DFT results

Bi2SbS4I (space group C2/m, #12) by r2SCAN+rVV10 shifted to the HSE06 gap -> refractive index n (λ → ∞) 3.67, ε∞ 13.5, index of refraction at 589 nm 4.59, long-wavelength birefringence 0.475, birefringence at 589 nm 0.818, E_onset (direct absorption, α = 1/μm) 1.23 eV
K3Na3NiF8 (space group R-3m, #166) by r2SCAN+U shifted to the HSE06 gap -> refractive index n (λ → ∞) 1.39, ε∞ 1.92, index of refraction at 589 nm 1.39, long-wavelength birefringence 0.005, birefringence at 589 nm 0.005, Abbe number (νd) 84
BaLa2Sc2O7 (space group P4_2/mnm, #136) by r2SCAN shifted to the HSE06 gap -> refractive index n (λ → ∞) 2.02, ε∞ 4.09, index of refraction at 589 nm 2.06, long-wavelength birefringence 0.007, birefringence at 589 nm 0.006, Abbe number (νd) 39
Bi2NpO6 (space group Pnnm) by r2SCAN shifted to the HSE06 gap -> refractive index n (λ → ∞) 2.19, ε∞ 4.79, index of refraction at 589 nm 2.27, long-wavelength birefringence 0.158, birefringence at 589 nm 0.163, Abbe number (νd) 18
Rb3AcTa2O8 (space group P-3m1, #164) by r2SCAN shifted to the HSE06 gap -> refractive index n (λ → ∞) 1.73, ε∞ 2.99, index of refraction at 589 nm 1.75, long-wavelength birefringence 0.051, birefringence at 589 nm 0.054, Abbe number (νd) 45
RbPu(CO3)2 (space group C2/c, #15) by r2SCAN shifted to the HSE06 gap -> refractive index n (λ → ∞) 1.65, ε∞ 2.71, index of refraction at 589 nm 1.66, long-wavelength birefringence 0.101, birefringence at 589 nm 0.107, Abbe number (νd) 50
Pu2H2Br3Cl (space group P3m1, #156) by r2SCAN+rVV10 shifted to the HSE06 gap -> refractive index n (λ → ∞) 2.00, ε∞ 4.00, index of refraction at 589 nm 2.05, long-wavelength birefringence 0.118, birefringence at 589 nm 0.161, Abbe number (νd) 21
La2SeS2 (space group P-3m1, #164) by r2SCAN+rVV10 shifted to the HSE06 gap -> refractive index n (λ → ∞) 2.52, ε∞ 6.35, index of refraction at 589 nm 2.69, long-wavelength birefringence 0.047, birefringence at 589 nm 0.051, Abbe number (νd) 11
KMn5S8 (space group P-1, #2) by r2SCAN shifted to the HSE06 gap -> refractive index n (λ → ∞) 3.43, ε∞ 11.8, index of refraction at 589 nm 2.64, long-wavelength birefringence 0.266, birefringence at 589 nm 1.146, E_onset (direct absorption, α = 1/μm) 1.16 eV
PbPdIrO6 (space group P-31c, #163) by r2SCAN shifted to the HSE06 gap -> refractive index n (λ → ∞) 4.11, ε∞ 16.9, index of refraction at 589 nm 2.88, long-wavelength birefringence 0.810, birefringence at 589 nm 1.843, E_onset (direct absorption, α = 1/μm) 0.71 eV
TlAsTe2 (space group R3m, #160) by r2SCAN+rVV10 shifted to the HSE06 gap -> refractive index n (λ → ∞) 5.25, ε∞ 27.6, index of refraction at 589 nm 6.35, long-wavelength birefringence 0.476, birefringence at 589 nm 1.105, E_onset (direct absorption, α = 1/μm) 1.07 eV
CsMgPdF5 (space group Imma, #74) by r2SCAN shifted to the HSE06 gap -> refractive index n (λ → ∞) 1.57, ε∞ 2.46, index of refraction at 589 nm 1.58, long-wavelength birefringence 0.032, birefringence at 589 nm 0.035, Abbe number (νd) 48
Dy2GeBr2 (space group P-3m1, #164) by r2SCAN+rVV10 shifted to the HSE06 gap -> refractive index n (λ → ∞) 3.43, ε∞ 11.8, index of refraction at 589 nm 2.47, long-wavelength birefringence 1.070, birefringence at 589 nm 0.799, E_onset (direct absorption, α = 1/μm) 0.87 eV
BaSrAmSbO6 (space group P-1, #2) by r2SCAN shifted to the HSE06 gap -> refractive index n (λ → ∞) 1.95, ε∞ 3.81, index of refraction at 589 nm 2.02, long-wavelength birefringence 0.020, birefringence at 589 nm 0.029, Abbe number (νd) 14
TlInMo2O8 (space group Pnma) by r2SCAN shifted to the HSE06 gap -> refractive index n (λ → ∞) 2.00, ε∞ 4.01, index of refraction at 589 nm 2.06, long-wavelength birefringence 0.028, birefringence at 589 nm 0.030, Abbe number (νd) 27
Sr6Bi2AsP (space group P21/c) by r2SCAN+rVV10 shifted to the HSE06 gap -> refractive index n (λ → ∞) 2.89, ε∞ 8.33, index of refraction at 589 nm 3.89, long-wavelength birefringence 0.080, birefringence at 589 nm 0.186, E_onset (direct absorption, α = 1/μm) 1.27 eV
CeCuOSe (space group P4/nmm) by r2SCAN shifted to the HSE06 gap -> refractive index n (λ → ∞) 2.46, ε∞ 6.05, index of refraction at 589 nm 2.59, long-wavelength birefringence 0.079, birefringence at 589 nm 0.098, E_onset (direct absorption, α = 1/μm) 2.57 eV
Ba5Bi5O13 (space group C2, #5) by r2SCAN shifted to the HSE06 gap -> refractive index n (λ → ∞) 2.46, ε∞ 6.07, index of refraction at 589 nm 2.52, long-wavelength birefringence 0.115, birefringence at 589 nm 0.271, E_onset (direct absorption, α = 1/μm) 1.01 eV
Cs5SbS4Br2 (space group Amm2) by r2SCAN+rVV10 shifted to the HSE06 gap -> refractive index n (λ → ∞) 1.79, ε∞ 3.21, index of refraction at 589 nm 1.84, long-wavelength birefringence 0.021, birefringence at 589 nm 0.023, Abbe number (νd) 21
RbPF6 (rubidium hexafluorophosphate) (space group R-3m, #166) by r2SCAN shifted to the HSE06 gap -> refractive index n (λ → ∞) 1.37, ε∞ 1.87, index of refraction at 589 nm 1.37, long-wavelength birefringence 0.001, birefringence at 589 nm 0.001, Abbe number (νd) 150
Zn2CoO4 (space group P4_122, #91) by r2SCAN+U shifted to the HSE06 gap -> refractive index n (λ → ∞) 2.53, ε∞ 6.40, index of refraction at 589 nm 2.86, long-wavelength birefringence 0.142, birefringence at 589 nm 0.214, E_onset (direct absorption, α = 1/μm) 2.49 eV
Zn3BeO4 (space group Pmn2_1, #31) by r2SCAN shifted to the HSE06 gap -> refractive index n (λ → ∞) 1.86, ε∞ 3.48, index of refraction at 589 nm 1.91, long-wavelength birefringence 0.014, birefringence at 589 nm 0.014, Abbe number (νd) 27
ordered Rb0.5Li1.5Se (space group C2/m, #12) by r2SCAN shifted to the HSE06 gap -> refractive index n (λ → ∞) 1.97, ε∞ 3.90, index of refraction at 589 nm 2.06, long-wavelength birefringence 0.012, birefringence at 589 nm 0.018, Abbe number (νd) 16
MgNb2Co3Bi3 (space group Cc, #9) by r2SCAN shifted to the HSE06 gap -> refractive index n (λ → ∞) 4.43, ε∞ 19.6, index of refraction at 589 nm 6.25, long-wavelength birefringence 0.017, birefringence at 589 nm 0.315, E_onset (direct absorption, α = 1/μm) 1.55 eV